Computed values

Mn in place of Cu at a Σ5 symmetric tilt grain boundary in FCC Cu (boundary plane (210), tilt axis [001]), coverage of 1 Mn per 0.14 nm² of grain boundary, strained in tension perpendicular to the boundary at 0 K without Poisson contraction, 30-site bicrystal supercell with a smallest lateral dimension of 3.6 Å and boundaries separated by 12 Å; r²SCAN; mean lateral stress at the highest normal stress, tension positive: 11.5 GPa; in-plane shear stress on the boundary at peak normal stress: 0.0 GPa